HISS gives a near-interfacial Si atom occupying one C site in a stack of SiO2 on the polar planes of 4H-SiC (within the 4H-SiC layer, 3.8 Å from its Si-polar (0001) face adjoining SiO2 at interface 1, site bonded to 4 Si) (remark: one site in one model; the same calculation in HSE06 missed its lab check) an ε(+1/0) − E_VBM, 4H-SiC of 0.40 eV.